Computed values

Si6Ta2W [#21]
functional: PET-OMAD-S (machine-learned potential)
minimum optical phonon frequency ω_min at the Γ point (imaginary modes negative): 127.1 1/cm

AsFe2S2Sb [#7], (0 1 0)-oriented surface, 11.6 Å film
functional: MACE-MPA-0 (machine-learned potential)
specific surface energy: 0.80 J/m^2